| Formula | Case | Functional | Average net charge from Bader analysis per added H atom in the fcc hollow position, coordinated by 3 Ni [e] | Mean hydrogen–nickel bond length for added hydrogen bound to 3 nickel atoms in a face-centered cubic hollow site [Å] |
|---|---|---|---|---|
| Ni(111) surface carrying 19.2 adsorbed hydrogen atoms per nm², with no termination before adsorption | surface area of 0.62 nm² per cell | r2SCAN+rVV10 | -0.23 | 1.657 |